First-principles data

Rh3Ge (I4/mcm) by r²SCAN => E_f -0.31 eV/atom
AgZn3GaS5 (P1), tin replacing gallium by r2SCAN, against HSE06's band edges => donor level below the CBM 0.82 eV, acceptor level position above E_v 2.20 eV, energy separation between the deepest defect level and the nearest band edge 0.82 eV
ScTa3O9 (C2/c) by r2SCAN+rVV10 => magnetic moment per atom 0.00 μB/atom
AgBO2 (Cc) by HSE06 => magnetic moment per atom 0.00 μB/atom
MgPtZn (Cmcm) by r²SCAN => compression modulus 102 GPa
Mg2ZnO3 (Cmc2_1) by HSEsol => computed E_g (direct) 4.26 eV, volumetric mass density 3.87 g/cm^3, ΔE vs. competing phases 81 meV/atom
LuGa7Al8As8P8 (P1) by r2SCANh => E_f -0.62 eV/atom
Ag2CdGeTeSe3 (P1) by an optimally tuned hybrid (PBE-based) => tuned amount of Fock exchange in the short range 30.0 %, position variance ⟨r²⟩ − ⟨r⟩² of the tuning Wannier function 2.58 Å²
ZrTiSe4 (P2/m) by r2SCAN+rVV10 => volumetric mass density 5.27 g/cm^3, ΔE vs. competing phases 20 meV/atom, atomisation energy per atom 5.02 eV/atom, total density of states (TDOS) at E_F 0.02 per eV per atom
Cd4TeSe3 (Pmm2), germanium replacing tellurium by r2SCAN+rVV10, against HSE06's band edges => donor level below the CBM 0.79 eV, defect PL peak position 0.00 eV, classical barrier for nonradiative carrier capture 0.06 eV
Li6Ba2Mg (C2/m) by r2SCAN+rVV10 => volumetric mass density 2.03 g/cm^3, ΔE vs. competing phases 26 meV/atom, atomisation energy per atom 1.77 eV/atom, total density of states (TDOS) at E_F 0.55 per eV per atom
AgNiPd2O6 (C2/m) by r²SCAN => volumetric mass density 6.01 g/cm^3, ΔE vs. competing phases 42 meV/atom, atomisation energy per atom 3.85 eV/atom
ZrOsSi (P-62m), no spin by r²SCAN => E_f -0.90 eV/atom
HgC4N2H4Br2 (C2/m) by r2SCAN+D4 => shear modulus of elasticity 6 GPa, Young's modulus of elasticity 16 GPa
Sr2Ga2O5 (Pbca), native gallium interstitial by r2SCAN, against HSE06's band edges => energy separation between the deepest defect level and the nearest band edge 1.81 eV
chalcopyrite BeGeAs2, start: r²SCAN by G0W0@r2SCAN => lowest direct r2SCAN+G0W0 bandgap 1.89 eV, lowest direct bandgap relative to the fundamental bandgap (one-shot GW from r2SCAN) 0.37 eV